DFT results

- FeMgY₂O₆ (P2₁/c, no. 14): PBE largest atomic moment 1.61 μB, magnetisation 0.21 T, size of the spin polarisation at Fermi level 100 %, lead of parallel spins over the best other order 5 meV per magnetic atom